DFT results

RhAg2KCl6 (space group R-3) was studied in r²SCAN+rVV10 shifted to the HSE06 gap, where its ordinary-ray index of refraction at a wavelength of 589 nm equals 1.98 and its c-axis refractive index at 589 nm equals 1.88.
Within r²SCAN+rVV10, RbBaCrS4 (space group P21/m) is found to have a Ba quadrupolar coupling constant CQ (absolute value) of 28.1 MHz, a highest Ba NQR frequency of 15.6 MHz, a zz component of the Cr electric-field-gradient tensor in its principal axis system of 4.28 ×10²¹ V/m², an asymmetry parameter of the electric field gradient at Cr of 0.00, a Cr quadrupolar coupling constant CQ (absolute value) of 15.5 MHz and a highest Cr NQR frequency of 7.77 MHz.
GaCo2Ca (space group P6_3/mmc) was studied in r²SCAN, where its imaginary part of the dielectric constant due to interband transitions at 0.5 eV equals 2.0, its imaginary part of the dielectric constant due to interband transitions at 0.75 eV equals 6.2, its imaginary part of the dielectric constant due to interband transitions at 1 eV equals 11, its imaginary part of the dielectric constant due to interband transitions at 1.25 eV equals 21, its imaginary part of the dielectric constant due to interband transitions at 1.5 eV equals 22 and its imaginary part of the dielectric constant due to interband transitions at 2 eV equals 11.
Within r²SCAN, Ga4Rh5Nb (space group P4/mmm) (remark: metallic, and in good metals electrons carry most of the heat) is found to have a K/G of 2.30, a longitudinal sound velocity of 5.74 km/s, a transverse acoustic velocity of 3.01 km/s, a vm of 3.37 km/s, a Debye temperature (ΘD) of 416 K and a minimum lattice thermal conductivity κ_min of 1.1 W/m·K.
Within r²SCAN, Fe3Hf2Ge (space group R-3m) is found to have a net spin moment of 0.74 μB/atom.
BiKP2S7 (space group P2_1/c) was studied in r²SCAN+rVV10 shifted to the HSE06 gap, where its long-wavelength refractive index equals 2.47, its optical permittivity ε_opt equals 6.10, its refractive index at a wavelength of 589 nm equals 2.64, its Δn (long-wavelength limit) equals 0.120, its 589 nm birefringence equals 0.169 and its Abbe number Vd equals 11.
Within r²SCAN+rVV10, Sn3AgSe4 (space group I4/mmm) is found to have an Ag–Se nearest-neighbor distance of 2.88 Å and a Sn–Se nearest-neighbor distance of 2.91 Å.
SmPmTl2Se4 (space group P2/m) was studied in r²SCAN+rVV10, where its formation energy per atom equals -1.60 eV/atom.
ZrPt2Ba3O9 (space group P6_3/mmc) was studied in r²SCAN, where its formation energy relative to the convex hull equals 0.0 meV/atom, its crystal binding energy relative to isolated atoms equals 5.63 eV/atom, its ρ_calc equals 8.02 g cm⁻³ and its ΔHf (incl. SOC) equals -2.391 eV/atom.
Ba2Ir3PtSb4 (space group P-4m2) was studied in r²SCAN, where its atomic volume equals 23.5 Å3/atom.
Within r²SCAN, ZnAgCaBa (space group Amm2) is found to have a magnetisation μ0M of 0.016 T and a spin polarisation P(EF) of 2 %.
Within r²SCAN, Sn2Al4La3 (space group C2/m) is found to have a resistivity–mean free path product along the worst axis of 39.5 ×10⁻¹⁶ Ω m².